r2SCAN+D3(BJ) gives Eu$_{2}$GaAl in R3m (remark: doubtful: it relaxed to a cell whose proportions differ from the given one's by over 8%) a lowest q = 0 optical phonon frequency ν$_{opt}$ (minus sign if imaginary) of 73.34 cm^-1. PET-OMat-S (machine-learned potential) gives KNaMg2As2 in P4mm a lowest q = 0 optical phonon frequency ν$_{opt}$ (minus sign if imaginary) of 79.48 cm^-1.